Calculated properties

| Compound | Case | Theory | Remark | Result |
|---|---|---|---|---|
| outward migration of nitrogen at Rh(111) | 1.8 N atoms/nm², from its most stable site 2.15 to 4.3 Å deep to that up to 2.15 Å deep | RPBE on rescaled rev-vdW-DF2 geometries | - | overall activation energy (no ZPE) 1.59 eV |
| outward hopping of N atoms at the NiSi(111) surface with Ni/Si termination | axes b < a < c, the most weakly bound atom of an adsorbed layer of 5.2 N atoms/nm² (4 per cell), with the others left on the surface, from its most stable site up to 2.15 Å deep to that on the surface | BEEF-vdW on rescaled rev-vdW-DF2 geometries | not checked against measurements; the layer reconstructs the surface, and other reconstructions may be lower | overall activation energy (no ZPE) 0.34 eV |
| outward hopping of C atoms at the CoSi2(110) surface with Co/Si termination | 1.2 C atoms/nm², from its most stable site up to 2.15 Å deep to that on the surface | RPBE on rescaled rev-vdW-DF2 geometries | not checked against measurements; a lower route may have been missed | overall activation energy (no ZPE) 0.28 eV |
| N diffusion into the Ir(111) surface | the most weakly bound atom of an adsorbed layer of 5.2 N atoms/nm² (3 per cell), with the others left on the surface, from its most stable site on the surface to that up to 2.15 Å deep | RPBE on rescaled rev-vdW-DF2 geometries | not checked against measurements; metastable, as a structure with two adatoms bonded lies lower | overall activation energy (no ZPE) 2.27 eV |
| hydroxylated m-ZrO2(-111) with 4.5 bridging OH groups per nm² | reaction OH* + EtSH → SEt* + H2O (surface group's replacement), 1.33 nm² cell | ωB97M-V//r2SCAN+rVV10 | not checked against measurements; no saddle was found; the barrier from the intact adsorbed state is unknown; the product isn't quite the equation's | Ea,overall incl. desorption (largest energy increase from any state to a later one) 1.04 eV |
| AlN(0001) surface with three quarters of its outermost Al atoms capped by NH2 and the remainder by NH3 | etch step *Al + *NH2 + HCl(g) → *Al-Cl + NH3(g) (HCl turning NH2 into NH3), 1.00 nm² cell | HSE06-D3(BJ)//r2SCAN+rVV10 | not checked against measurements; a better way to the gas may need less; a higher saddle may lie on the way; a lower path may exist; other bonds change too; the polar slab has an unscreened field; the saddle covers only a later part of the step; the saddle may be that of another motion | effective activation energy Ea,eff (largest rise from any state to any subsequent state, desorption included) 2.10 eV |
| amorphous-phase HfO2, θ(F) = 6.7 nm⁻² | etch step *HfF4 + *O + HF(g) + HF(g) → *HfF4-F + *O-H + HF(g) (HF splitting its H-F bond over HfF4 and O, with a second HF as the proton's relay), at a site where one Hf atom starts bonded to O at 1.96, O at 2.03, O at 2.03, F at 2.16, F at 2.18, F at 2.25, F at 2.43 Å, 1.19 nm² cell | RPBE//r2SCAN+rVV10 | not checked against measurements; a barrierless path may exist; a higher saddle may lie on the way; one patch of a glass that a learned potential made; one site of one small amorphous model; other bonds change too; the saddle covers only a later part of the step; the saddle may be that of another motion; the surface is metastable, as it has a lower form | Ea,overall (largest rise from any state to a later one, incl. desorption) 0.34 eV |
| Nb(110) with 7.3×10¹⁴ F/cm² on its terrace | etch step *NbO + *F → NbOF(g) (the Nb is an adatom, and takes F from the terrace), 1.23 nm² cell | rev-vdW-DF2//r2SCAN+rVV10 | not checked against measurements; its electronic state is in doubt; the open-shell product is less sure | Ea,overall (largest rise from any state to a later one, incl. desorption) 4.62 eV |
| W(110), with half a layer of O in threefold hollows (2×1) | etch step *W + *OH + HF(g) → *W-F + H2O(g) (HF turning OH into H2O; once the site has reacted with 1 HF), 1.13 nm² cell | RPBE//r2SCAN+rVV10 | not checked against measurements; a better way to the gas may need less | Ea,overall (largest rise from any state to a later one, incl. desorption) 0.52 eV |
| LaF3(0001) | ligand transfer F* + Hacac → acac* + HF, which hands acac to a top La atom (originally bonded to 9 F), 1.33 nm² cell | ωB97M-V//r2SCAN+rVV10 | r2SCAN+rVV10 missed its lab check on barriers; a higher saddle may lie on the way; a lower path may exist; other bonds change too; the product has a lower form | Ea,overall (largest rise from any state to a later one, incl. desorption) 1.60 eV |
| Si(111), with one H on each top Si atom | etch step (*Si)SiH(OH)2 + H(g) → *Si• + SiH2(OH)2(g) (H• breaking the last Si-Si back bond), 1.15 nm² cell | HSE06-D3(BJ)//r2SCAN+rVV10 with a ωB97M-V cluster correction | r2SCAN+rVV10 missed its lab check on barriers; no saddle was found; semilocal DFT tends to lower or remove radicals' barriers | Ea,overall (largest rise from any state to a later one, incl. desorption) 0.34 eV |
| F-terminated β-Ga2O3(010) (11.6 F/nm²) | ligand transfer F* + Zn(C2H5)2 → C2H5* + ZnF(C2H5), which hands C2H5 to a top Ga atom (originally bonded to 3 F and 2 O), 1.37 nm² cell | RPBE//r2SCAN+rVV10 | r2SCAN+rVV10 missed its lab check on barriers; no saddle was found; the barrier from the intact adsorbed state is unknown; the product has a lower form; the surface is metastable, as it has a lower form | Ea,overall (largest rise from any state to a later one, incl. desorption) 0.65 eV |